Q: What does r2SCAN give for La2SiO4(CO3) in P-1, triclinic?
A: The axial strain ε_a (%) at a volume strain of 1% is 0.37, the percent change in lattice parameter b per 1% change in volume is 0.26 and the Δc/c (%) per 1% ΔV/V is 0.34.

Q: What does r2SCAN+rVV10 give for Ag2HgSiSe4 in I-42m, tetragonal?
A: The axial strain ε_a (%) at a volume strain of 1% is 0.35 and the Δc/c (%) per 1% ΔV/V is 0.29.

Q: What does r2SCAN give for Ru2Si3 in Pbcn?
A: The axial strain ε_a (%) at a volume strain of 1% is 0.38, the percent change in lattice parameter b per 1% change in volume is 0.28 and the Δc/c (%) per 1% ΔV/V is 0.34.

Q: What does r2SCAN give for monoclinic indium vanadate in C2/m, monoclinic?
A: The axial strain ε_a (%) at a volume strain of 1% is 0.32, the percent change in lattice parameter b per 1% change in volume is 0.37 and the Δc/c (%) per 1% ΔV/V is 0.29.

Q: What does r2SCAN give for HgZnO2 (mercury zinc oxide) in R-3m, rhombohedral?
A: The axial strain ε_a (%) at a volume strain of 1% is 0.46 and the Δc/c (%) per 1% ΔV/V is 0.07.

Task: estimate the r2SCAN result for ε-ditungsten carbide.
Answer: axial strain ε_a (%) at a volume strain of 1% 0.35 and Δc/c (%) per 1% ΔV/V 0.29

Q: What does r2SCAN+rVV10 give for BiSiTe3 in R-3, rhombohedral?
A: The axial strain ε_a (%) at a volume strain of 1% is 0.15 and the Δc/c (%) per 1% ΔV/V is 0.70.

Task: estimate the r2SCAN result for the Yb-Cu-Al compound YbCuAl2 in R-3m, rhombohedral.
Answer: axial strain ε_a (%) at a volume strain of 1% 0.36 and Δc/c (%) per 1% ΔV/V 0.28

Q: What does r2SCAN give for epsilon-niobium nitride?
A: The axial strain ε_a (%) at a volume strain of 1% is 0.45 and the Δc/c (%) per 1% ΔV/V is 0.11.

Task: estimate the r2SCAN result for barium tetrafluoroberyllate in Pnma, orthorhombic.
Answer: axial strain ε_a (%) at a volume strain of 1% 0.23, percent change in lattice parameter b per 1% change in volume 0.48 and Δc/c (%) per 1% ΔV/V 0.29

Q: What does r2SCAN+rVV10 give for bismuthinite (bismuth sulfide)?
A: The axial strain ε_a (%) at a volume strain of 1% is 0.59, the percent change in lattice parameter b per 1% change in volume is 0.13 and the Δc/c (%) per 1% ΔV/V is 0.28.

Q: What does r2SCAN give for NiIr2 in Immm?
A: The axial strain ε_a (%) at a volume strain of 1% is 0.33, the percent change in lattice parameter b per 1% change in volume is 0.38 and the Δc/c (%) per 1% ΔV/V is 0.30.

Task: estimate the r2SCAN+U result for Ba3CoNb2O9 in P-3m1.
Answer: axial strain ε_a (%) at a volume strain of 1% 0.34 and Δc/c (%) per 1% ΔV/V 0.32

Task: estimate the r2SCAN result for Hf6PtAl2 in P-62m.
Answer: axial strain ε_a (%) at a volume strain of 1% 0.31 and Δc/c (%) per 1% ΔV/V 0.38

Q: What does r2SCAN+rVV10 give for Bi3AsS3 in P2_1/m, monoclinic?
A: The axial strain ε_a (%) at a volume strain of 1% is 0.51, the percent change in lattice parameter b per 1% change in volume is 0.08 and the Δc/c (%) per 1% ΔV/V is 0.41.

Task: estimate the r2SCAN+U result for SrMnO3 in C2221.
Answer: axial strain ε_a (%) at a volume strain of 1% 0.37, percent change in lattice parameter b per 1% change in volume 0.35 and Δc/c (%) per 1% ΔV/V 0.28